| crystal | system | functional | ionisation energy [eV] |
|---|---|---|---|
| orthorhombic dicadmium stannate (010) | film thickness 5.0 Å | GGA-PBEsol | 5.71 |